Simulation summary

1. Pa3P4 in I-43d: DFT-r2SCAN density ρ 9.52 g/cm3, E$_{coh}$ 6.03 eV atom⁻¹, total density of states (TDOS) at E$_{F}$ 1.369 per eV per atom